Calculated properties

GGA-PBE run on C54 TiSi2 [Fddd], -1.5% uniaxial strain along [001] finished: density of states within about 0.2 eV of the Fermi level = 0.360 states/eV per atom, energy relative to the unstrained cell = 4.078 meV/atom, uniaxial stress, positive in tension = -6.183 GPa